First-principles data

According to r²SCAN, ordered Sc0.5Ga0.5N (space group Cm) has a calculated energy gap of 2.30 eV.
Measurements on In0.4Ga0.6Sb (alloy, F-43m) find a band gap of 0.4 eV (polycrystal, 300 K, electrical and optical). At the HSE12s level, ordered In0.4Ga0.6Sb (space group Imm2) shows a calculated energy gap of 0.49 eV.